Task: estimate the r2SCAN on HSE06 geometries result for Mo in an interstitial position in 4H-silicon carbide in P6$_{3}$mc (4H polytype, charge +1, spin 1/2, about C3v symmetry, nucleus: Si with 4 C at 1.83 to 1.88 Å, 3.99 Å from the atom with the most spin, mean of 3 alike) (remark: the isotropic part lacks core polarization).
Answer: ²⁹Si Fermi contact term 3.46 MHz and b(²⁹Si) (A∥ = a + 2b) -0.31 MHz

Q: What does HSE06 give for interstitial F next to interstitial O in zinc-blende SiGe in F-43m (an ordered alloy, charge 0, spin 1/2, about Cs symmetry, nucleus: Si with 1 O at 1.62 Å, 1 F at 1.69 Å and 2 Ge at 2.37 Å, 2.85 Å from the atom with the most spin) (remark: this charge is never the stable one; sensitive to the k-mesh; the isotropic part lacks core polarization)?
A: The ²⁹Si Fermi contact term is 11.9 MHz and the b(²⁹Si) (A∥ = a + 2b) is -5.22 MHz.

Q: What does HSE06 give for a complex of an Au substitutional and a Ge substitutional in diamond cubic silicon in Fd$\bar{3}$m (charge +1, spin 1, about Cs symmetry, nucleus: Si with 4 Si at 2.34 to 2.36 Å, 3.88 Å from the atom with the most spin, mean of 2 alike) (remark: the ground state is unsure; the isotropic part lacks core polarization)?
A: The ²⁹Si Fermi contact term is -4.64 MHz and the b(²⁹Si) (A∥ = a + 2b) is -2.15 MHz.